Computed values

r2SCAN-D4//ωB97X-D3(BJ) gives gaseous Co(CO)(NO)(NCMe) (name: (acetonitrile)(carbonyl)(nitrosyl)cobalt) (remark: not checked against measurements; the ion is at best metastable) an EA (adiabatic) of 0.85 eV and a vertical detachment energy of the anion of 1.00 eV. r2SCAN-D4//ωB97X-D3(BJ) gives gaseous CH3Br (name: bromomethane) (remark: not checked against measurements) an adiabatic electron affinity (anion is a weakly bound complex of fragments) of 0.64 eV and a vertical photodetachment energy of the anion (loosely associated fragments) of 3.47 eV. r2SCAN-D4//ωB97X-D3(BJ) gives gaseous TeO (name: tellurium monoxide) (remark: this method's mean absolute error is over its lab check's limit) an EA (adiabatic) of 1.62 eV. ωB97M-V//ωB97X-D3(BJ) predicts that gaseous WOCl3(OMe2) (name: trichloro(dimethyl ether)oxotungsten) (remark: not checked against measurements; a ground state's spin is unsure) has an EA (adiabatic) of 1.77 eV. CCSD(T)//ωB97X-D3(BJ) predicts that gaseous GaH3(OMe2) (name: (dimethyl ether)trihydridogallium) (remark: not checked against measurements; the ion is at best metastable; a dipole-bound anion wouldn't show in this basis) has an adiabatic electron affinity (anion is a weakly bound complex of fragments) of -0.18 eV. PBE0-D3(BJ)//ωB97X-D3(BJ) gives gaseous AsH2(CF3) (name: (trifluoromethyl)arsine) (remark: not checked against measurements; the ion is at best metastable) an EA (adiabatic) of -0.23 eV and a vertical detachment energy of the anion of 1.33 eV. ωB97M-V//ωB97X-D3(BJ) predicts that gaseous ZnMe(thf) (name: methyl(tetrahydrofuran)zinc) (remark: not checked against measurements) has an adiabatic electron affinity (anion is a weakly bound complex of fragments) of 0.84 eV. ωB97M-V//ωB97X-D3(BJ) gives gaseous CF2CCH (remark: not checked against measurements) an EA (adiabatic) of 1.17 eV. PBE0-D3(BJ)//ωB97X-D3(BJ) gives gaseous CoCp(NH3) (name: ammine(cyclopentadienyl)cobalt) (remark: not checked against measurements; a structure keeps a stray imaginary mode; the ion is at best metastable; a dipole-bound anion wouldn't show in this basis) an adiabatic electron affinity (anion is a weakly bound complex of fragments) of -0.41 eV. B2GP-PLYP-D3(BJ)//ωB97X-D3(BJ) predicts that gaseous NiCpF (name: (cyclopentadienyl)fluoronickel) (remark: not checked against measurements; the double hybrid and the other functionals disagree) has an EA (adiabatic) of 1.83 eV. B2GP-PLYP-D3(BJ)//ωB97X-D3(BJ) predicts that gaseous ZnH(OtBu) (name: (tert-butoxo)hydridozinc) (remark: not checked against measurements; the ion is at best metastable) has an EA (adiabatic) of -0.17 eV and a vertical detachment energy of the anion of 0.96 eV. ωB97M-V//ωB97X-D3(BJ) gives gaseous AlBr2(CO) (name: dibromo(carbonyl)aluminium) (remark: not checked against measurements) an adiabatic electron affinity (anion is a weakly bound complex of fragments) of 2.35 eV. PBE0-D3(BJ)//ωB97X-D3(BJ) predicts that gaseous HfCp(OH)3 (name: (cyclopentadienyl)trihydroxohafnium) (remark: not checked against measurements; the ion is at best metastable) has an EA (adiabatic) of -0.75 eV and a vertical detachment energy of the anion of 1.09 eV. r2SCAN-D4//ωB97X-D3(BJ) predicts that gaseous TaH2Cl (name: chlorodihydridotantalum) (remark: not checked against measurements; a ground state's spin is unsure) has an EA (adiabatic) of 1.09 eV and a vertical detachment energy of the anion of 1.38 eV. CCSD(T)//ωB97X-D3(BJ) gives gaseous CF3CH2I (name: 1,1,1-trifluoro-2-iodoethane) (remark: not checked against measurements) an EA (adiabatic) of 1.03 eV and a vertical detachment energy of the anion of 2.64 eV. PBE0-D3(BJ)//ωB97X-D3(BJ) predicts that gaseous Rh(MeCp)(C2H4)2 (name: bis(ethylene)(methylcyclopentadienyl)rhodium) (remark: not checked against measurements; the ion is at best metastable) has an EA (adiabatic) of -0.18 eV and a vertical detachment energy of the anion of 0.47 eV. B2GP-PLYP-D3(BJ)//ωB97X-D3(BJ) predicts that gaseous SiH(NHtBu) (name: (tert-butylamido)hydridosilicon) (remark: not checked against measurements; more diffuse functions might bind the anion more; the ion is at best metastable) has an EA (adiabatic) of -0.06 eV and a vertical detachment energy of the anion of 0.12 eV. CCSD(T)//ωB97X-D3(BJ) gives gaseous SiMe2 (name: dimethylsilicon) an EA (adiabatic) of 0.45 eV. r2SCAN-D4//ωB97X-D3(BJ) gives gaseous BCl2(NSi2H6) (name: dichloro(disilylamino)borane) (remark: not checked against measurements; the ion is at best metastable) an EA (adiabatic) of 0.25 eV and a vertical detachment energy of the anion of 1.93 eV. r2SCAN-D4//ωB97X-D3(BJ) gives gaseous GeH3(OiPr) (name: isopropoxygermane) (remark: not checked against measurements; the ion is at best metastable) an EA (adiabatic) of -0.43 eV and a vertical detachment energy of the anion of 1.31 eV. PBE0-D3(BJ)//ωB97X-D3(BJ) predicts that gaseous Mn(MeCp)(CO)3 (name: tricarbonyl(methylcyclopentadienyl)manganese) (remark: not checked against measurements; the double hybrid and the other functionals disagree; a structure keeps a stray imaginary mode; the ion is at best metastable; a dipole-bound anion wouldn't show in this basis) has an EA (adiabatic) of 0.09 eV. ωB97M-V//ωB97X-D3(BJ) predicts that gaseous Ni(C2H4)(CO) (name: carbonyl(ethylene)nickel) (remark: not checked against measurements; the double hybrid and the other functionals disagree) has an EA (adiabatic) of 0.36 eV and a vertical detachment energy of the anion of 0.61 eV. r2SCAN-D4//ωB97X-D3(BJ) predicts that gaseous CH2FCH2F (name: 1,2-difluoroethane) (remark: not checked against measurements; the ion is at best metastable; a dipole-bound anion wouldn't show in this basis) has an adiabatic electron affinity (anion is a weakly bound complex of fragments) of -0.53 eV. r2SCAN-D4//ωB97X-D3(BJ) predicts that gaseous AlMe2(OSiMe3) (name: dimethyl(trimethylsiloxo)aluminium) (remark: not checked against measurements; the ion is at best metastable) has an EA (adiabatic) of 0.16 eV and a vertical detachment energy of the anion of 1.02 eV. r2SCAN-D4//ωB97X-D3(BJ) predicts that gaseous Ru(MeCp)(dmpd) (name: (2,4-dimethylpentadienyl)(methylcyclopentadienyl)ruthenium) (remark: not checked against measurements; the ion is at best metastable) has an adiabatic electron affinity (AEA) for forming the rearranged anion of -0.41 eV and an anion VDE (rearranged anion structure) of 1.15 eV. ωB97M-V//ωB97X-D3(BJ) predicts that gaseous ClO2 (name: chlorine dioxide) has an EA (adiabatic) of 2.12 eV. B2GP-PLYP-D3(BJ)//ωB97X-D3(BJ) gives gaseous ZrCp(NMe2)2 (name: (cyclopentadienyl)bis(dimethylamido)zirconium) (remark: not checked against measurements; a ground state's spin is unsure; more diffuse functions might bind the anion more; the ion is at best metastable) an EA (adiabatic) of 0.12 eV and a vertical detachment energy of the anion of 0.18 eV. B2GP-PLYP-D3(BJ)//ωB97X-D3(BJ) gives gaseous As(OMe)3 (name: trimethoxyarsine) (remark: not checked against measurements; the ion is at best metastable) an EA (adiabatic) of -0.33 eV and a vertical detachment energy of the anion of 1.75 eV. ωB97M-V//ωB97X-D3(BJ) gives gaseous nBu (name: butyl radical) (remark: the ion is at best metastable) an EA (adiabatic) of -0.03 eV. CCSD(T)//ωB97X-D3(BJ) gives gaseous C2H5I (name: iodoethane) (remark: not checked against measurements) an adiabatic electron affinity (anion is a weakly bound complex of fragments) of 0.78 eV and a vertical photodetachment energy of the anion (loosely associated fragments) of 3.07 eV. ωB97M-V//ωB97X-D3(BJ) predicts that gaseous ZrF3(NMe3) (name: trifluoro(trimethylamine)zirconium) (remark: not checked against measurements) has an EA (adiabatic) of 0.32 eV. PBE0-D3(BJ)//ωB97X-D3(BJ) predicts that gaseous COCl2 (name: carbonyl chloride) (remark: not checked against measurements) has an EA (adiabatic) of 1.22 eV and a vertical detachment energy of the anion of 3.58 eV.